Simulation summary

At the r²SCAN level, monoclinic HfO$_{2}$ shows an ε$_{s}$ of 17.7. Experiment gives HfO2 (P21/c) a static permittivity of 18 (monoclinic, 298 K, approximate).
According to r²SCAN, Ca2MgTe3 (Cc) has an ε$_{s}$ of 6.6.
At the r2SCAN+D3(BJ) level, Ba$_{4}$SbTe$_{2}$Br (I4/mmm) (remark: doubtful) shows an ε$_{s}$ of 12.6.
At the PBEsol level, LuLaO$_{3}$ (R$\bar{3}$) shows an ε$_{s}$ of 19.1. In experiments on LuLaO3 (perovskite, Pnma), the static permittivity is 22 (single crystal).
At the PBEsol level, YCdRbBr$_{5}$Cl (P1) (+1% uniaxial strain along [001]) shows an ε$_{s}$ of 7.4.
At the PBEsol level, Mg$_{2}$SeTe (I$\bar{4}$2d) shows an ε$_{s}$ of 7.8.
At the r²SCAN level, InLiRbCsH$_{6}$ (P3m1) shows an ε$_{s}$ of 9.8.
At the r²SCAN level, La3Tl3SeS2Te3 (Cm) shows an ε$_{s}$ of 19.5.
At the PBEsol level, Cs2MgPbS4 (I-42m) shows an ε$_{s}$ of 8.5.
According to r²SCAN, H$_{4}$PbNCl$_{3}$ (R3) (at 8 GPa) has an ε$_{s}$ of 9.7.
According to PBEsol, Al$_{3}$Ga$_{2}$InN$_{6}$ (P3m1) has an ε$_{s}$ of 10.1.
At the r²SCAN level, In2Te5 (I4/m) shows an ε$_{s}$ of 20.8.
At the r²SCAN level, Ca2LaTaO6 (R-3) (at 5 GPa) shows an ε$_{s}$ of 28.7. When Ca2LaTaO6 (P21/c) at ambient pressure is measured, the static permittivity is 23 (ceramic, at microwave frequency).
According to r²SCAN, NbAlSr$_{2}$O$_{6}$ (Fm$\bar{3}$m) (+1% biaxial strain in the (110) plane) has an ε$_{s}$ of 28.0. Experimentally, unstrained NbAlSr2O6 (Fm-3m) has a static permittivity of 25 (ceramic, microwave frequency).
At the PBEsol level, Zn$_{3}$SeS$_{2}$ (Cc) shows an ε$_{s}$ of 9.5.
According to PBEsol, Gd2S3-type Y$_{2}$O$_{3}$ has an ε$_{s}$ of 24.6. Measurements on Y2O3 (cubic, Ia-3) find a static permittivity of 15.